* LaYZnIn (F-43m): r2SCAN bare plasma frequency ω_pl 3.22 eV, r.m.s. Fermi speed 3.67 ×10⁵ m/s, figure of merit ρ_0λ 19.8 ×10⁻¹⁶ Ω m²